| formula | space group | functional | remark | E_mix (ref. RbNa₂SbO₄ and RbNa₂AsO₄, both I4̄2m) [meV/atom] |
|---|---|---|---|---|
| Rb₃Na₆Sb₂AsO₁₂ | I222 | HSE06 | doubtful: it includes the strain energy of another functional's geometry | 3.252 |